Calculated properties

crystal	system	method	remark	Si IAO charge (ground state) [e]
SiO2 on Si(110)	Si atom (bonded to 1 O at 1.66 Å and 3 Si at 2.34 to 2.40 Å; 5.3 Å from the defect's centre; 0.7 Å into the Si from the interface) at interstitial H (charge +1; 0.1 Å into the amorphous SiO2 from the interface) in a stack	HSE06 hybrid DFT	one small model of the interface	0.51
Si$_{4}$O$_{5}$N$_{2}$/Si(001) stack	Si atom (bonded to 1 F at 1.62 Å and 3 Si at 2.34 to 2.46 Å; bonded to the added F; 1.2 Å into the Si from the interface) at an O vacancy with added 2 F (charge 0; 1.5 Å into the amorphous Si4O5N2 from the interface) in a stack	HSE06 hybrid DFT	one small model of the interface	0.58